Calculated properties

[vdW-DF] GaTaSe4 (Cmmm, #65), at the lattice parameters of CrTaSe4: D(E) averaged from about 0.2 eV below to about 0.2 eV above EF = 0.206 states/eV per atom
[PBE] MgZn2O3 (P63mc): volume = 12.3 A^3/atom
[PET-OMAD-S (machine-learned potential)] ordered Ta0.5Nb0.5N (Pmm2, #25) (remark: without LO-TO splitting): ω_max(Γ) = 569 cm⁻¹
[rev-vdW-DF2] B3N2P (Cm, #8): electron band mass = 0.41 m₀
[LDA] Pb4SSeTe2 (R3m, #160), biaxially strained by +1% in the (0001) plane (remark: doubtful: the gap is so narrow that the bands may be inverted): hole effective mass (harmonic mean over directions) = 0.093 m₀
[LDA] ordered OsGe0.25Si0.75 (R3, #146): hole effective mass (harmonic mean over directions) = 1.051 m₀
[PBEsol] Cr (Im-3m): D(E) averaged from about 0.2 eV below to about 0.2 eV above EF = 0.688 states/eV per atom, ⟨vF⟩ = 5.417 10⁵ m/s, polarization-averaged intraband plasma energy = 7.362 eV, orientationally averaged ρλ figure of merit = 5.697 10⁻¹⁶ Ω m²
[LDA] perovskite cesium calcium chloride, +3% equibiaxial strain in (110), other strain components zero (remark: without LO-TO splitting): ω_max(Γ) = 273 cm⁻¹
[GW (G₀W₀@PBE)] SnSiC2 (P3m1): calculated minimum vertical band gap = 3.115 eV
[MACE-MPA-0 (machine-learned potential)] Ru2PtPdSi4 (Pm, #6): E_f = -0.65 eV/atom
[PBEsol] Na2Sb2TeSe3 (Pm, #6), biaxially strained by -3% in the (001) plane: strain energy = 12.60 meV atom⁻¹, half-trace of the in-plane stress tensor (compression negative) = -2.504 GPa
[LDA] Mg2ZnO3 (P-3m1, #164), biaxially strained by -1% in the (0001) plane: lowest zone-center optical phonon frequency (negative if imaginary) = 147.3 cm⁻¹
[WC] RuTi (Pm-3m), on the lattice of RuAl: D(E) averaged from about 0.2 eV below to about 0.2 eV above EF = 0.253 states/eV per atom, ⟨vF⟩ = 7.870 10⁵ m/s
[Stillinger-Weber (force field)] CdZn3Se2Te2 (Pm), at 0.5 GPa: volume = 26.5 A^3/atom
[PBE] ScZn5 (P6/mmm, #191): E_f = -0.20 eV/atom
[vdW-DF-cx] InGaNSb (Cm, #8): volume = 20.6 A^3/atom
[MACE-MPA-0 (machine-learned potential)] MnCoPtNi9 (P4mm, #99): arithmetic mean of the Voigt and Reuss shear moduli = 98.24 GPa, E_VRH = 254.1 GPa, C11 = 291.4 GPa, C12 = 163.0 GPa, C13 = 160.3 GPa, C33 = 290.7 GPa
[PBEsol] Rb2NiF6 (Fm-3m): calculated E_gap = 1.76 eV
[PBE0@PBE] InAuP2O6 (C2): calculated minimum vertical band gap = 2.630 eV
[rev-vdW-DF2] ordered Sn0.5Ge0.5Se (R-3m, #166), applied [11-20]–[1-100] shear of +5.4%: strain energy = 8.576 meV atom⁻¹, shear stress σs = 1.961 GPa
[PBE] ScGaO3 (P63/mmc, #194): hole effective mass (harmonic mean over directions) = 1.111 m₀
[PET-OMAD-S (machine-learned potential)] CuPt-ordered In0.5Ga0.5Sb: volume = 31.6 A^3/atom
[PBE] Mg2CdZnO4 (Imm2, #44): electron band mass = 0.22 m₀
[HSE06] In2Ga3PAs4 (R3m), at 6 GPa: calculated minimum vertical band gap = 1.289 eV
[PBEsol] ordered PtGe0.125Si0.875 (Cm, #8): volume = 15.2 A^3/atom
[SCAN] B2 ruthenium aluminide (Pm-3m, #221), external pressure of 6 GPa: D(E) averaged from about 0.2 eV below to about 0.2 eV above EF = 0.731 states/eV per atom, ⟨vF⟩ = 5.992 10⁵ m/s
[HSE06@PBE] potassium niobium oxide (Amm2, #38), biaxially strained by +2% in the (100) plane: calculated E_gap = 4.08 eV
[PBEsol] germanium diiodide, sheet (remark: without LO-TO splitting): ω_max(Γ) = 182 cm⁻¹
[GW (G₀W₀@LDA)] cubic BaTiO3 (Pm-3m): calculated minimum vertical band gap = 3.282 eV [measured: band gap = 3.41 eV (thermal gap from high-temperature equilibrium conductivity (above 600 C), conductivity minimum vs PO2)]
[LDA] GeSe, sheet (remark: without LO-TO splitting): ω_max(Γ) = 236 cm⁻¹
[PET-OMAD-S+D3(BJ) (machine-learned potential)] ordered W0.5Mo0.5S2 (Pm, #6): volume = 16.3 A^3/atom
[PBE] BFO (P4mm, #99) (remark: not the ground state): theoretical density = 7.436 g/cm3, mean nearest-neighbor separation = 1.999 angstrom, a = 3.754 angstrom, lattice constant c = 4.956 angstrom, mean distance d_avg of the 5 nearest atoms from the Fe site = 1.991 angstrom [measured: BiFeO3 (R3c): density = 8.4 g/cm³]